Calculations on K2NiF4-type Ba2SnO4 with GLLB-SC yield a calculated band gap of 5.2 eV.